Calculated properties

compound  space group  system  method  remark  E_surf [J/m^2]
orthorhombic SrMg2Rh intermetallic  Cmcm  (001) facet, 8.0 Å film  r2SCAN+SOC  -  0.79
imiterite Ag2HgS2  -  (010) facet, 7.9 Å film  PET-MAD-S 1.6+D3(BJ) (machine-learned potential)  -  0.64
Sr2Ag2Ge  C2/c  (010) surface, 11.9 Å film  HSEsol  doubtful: it includes the strain energy of another functional's geometry  0.74
monoclinic yttrium silver silicide Y3Ag2Si4  C2/m  (010) facet, 4.2 Å film  PET-OMat-S (machine-learned potential)  -  1.07
tetragonal FePt4Ni3 intermetallic  I4/mmm  (100) facet, 3.8 Å film  HSE06  doubtful: it includes the strain energy of another functional's geometry  2.06
tetragonal Cs2RuO2Cl4  I4/mmm  (101) facet, 11.6 Å film  HISS+SOC  doubtful: it includes the strain energy of another functional's geometry  0.06
tetragonal Pd4Au5 intermetallic  I4/mmm  (100) facet, 17.0 Å film  LDA  doubtful: it includes the strain energy of another functional's geometry  2.11
monoclinic BaO6Br2  C2/c  (010) facet, 8.1 Å film  r2SCAN  -  0.34
orthorhombic Ti2Pt3 intermetallic  Cmcm  (010) facet, 9.5 Å film  rev-vdW-DF2  doubtful: it includes the strain energy of another functional's geometry  1.92
tetragonal cesium cobalt sulfide CsCo2S2  I4/mmm  (101) facet, 7.1 Å film  BLYP  doubtful: it includes the strain energy of another functional's geometry  0.34
orthorhombic Ce2Ni2Sn intermetallic  Immm  (010) facet, 11.5 Å film  PET-OMat-S (machine-learned potential)  -  1.03
tetragonal PtPd5Ag4 intermetallic  P4/mmm  (110) facet, 7.9 Å film  r2SCAN  -  1.44
monoclinic potassium cadmium tin sulfide K2CdSnS4  C2  (100) facet, 10.6 Å film  LDA  doubtful: it includes the strain energy of another functional's geometry  0.35
Co3In2O8  C2/m  (110) surface, 9.9 Å film  r2SCAN  -  1.42
La2NiGa6  Fm-3m  (110) surface, 12.5 Å film  LDA  doubtful: it includes the strain energy of another functional's geometry  1.25
Ta3WMn2  P4/mmm  (101) surface, 11.7 Å film  PBEsol  -  3.45